First-principles data

When Cs2GeCl6 (Fm-3m) is calculated with DFT (LDA), the CBM effective mass is 0.58 mₑ. We ran GLLB-SC on zincblende gallium phosphide (under 2 GPa pressure) and found that its CBM effective mass is 0.32 mₑ. Experimentally, GaP (F-43m) has an electron mass of 0.25 m_e (n-type, cyclotron mass, B along [100], pulsed-field cyclotron resonance). When SnSiO4 (I-4) is calculated with DFT-r2SCAN, the CBM effective mass is 0.59 mₑ. When rock-salt CaO (Fm-3m) (at 16 GPa) is calculated with DFT-r2SCAN, the CBM effective mass is 0.53 mₑ. Experimentally, CaO (phase not stated) at ambient pressure has an electron mass of 0.5 m_e (700 K, Hall mobility).